Simulation summary

compound, system, functional, remark, result
interstitial H near the interface of GeO2 on Ge(111), "2.9 Å into the Ge from interface 1, bonded to 1 Ge at charge +1, bonded to 1 Ge at charge -1", hybrid DFT (HSE06), one site in one model; this method missed its lab check; includes rebonding, "vertical charge transition level above the Ge VBM (charge 0 → -1) 0.85 eV; structural relaxation energy after vertical charging, q = 0 to q = -1 0.52 eV; vertical charge transition level above the Ge VBM (charge -1 → 0) -0.09 eV; structural relaxation energy after vertical charging, q = -1 to q = 0 0.42 eV; 1D configuration coordinate offset ΔQ, charge states 0/-1 9.0 amu^½ Å"
H interstitial near the Al₂O₃–Ge(001) interface, "0.7 Å into the amorphous Al2O3 from interface 1, the upper (001) face of Ge against Al2O3, bonded to 1 O at charge +1, bonded to 1 O at charge -1", hybrid DFT (HSE06), "one site in one model; one charge is only metastable; includes a wider rearrangement of the stack; the H stays a proton, with its electrons on the stack's own atoms; its depth differs with its charge; this method missed its lab check; includes rebonding", "vertical charge transition level above the Ge VBM (charge 0 → +1) -0.20 eV; structural relaxation energy after vertical charging, q = 0 to q = +1 2.10 eV; 1D configuration coordinate offset ΔQ, charge states +1/0 14.9 amu^½ Å"
an O vacancy near the interface of SiO2 on Ge(001), "0.4 Å into the Ge from interface 2, at a site bonded to 2 Ge", hybrid DFT (HSE06), one site in one model; a metastable level; this method missed its lab check, "vertical charge transition level above the Ge VBM (charge -1 → -2) 0.86 eV; structural relaxation energy after vertical charging, q = -1 to q = -2 0.39 eV; vertical charge transition level above the Ge VBM (charge -2 → -1) 0.14 eV; structural relaxation energy after vertical charging, q = -2 to q = -1 0.32 eV; 1D configuration coordinate offset ΔQ, charge states -1/-2 4.5 amu^½ Å"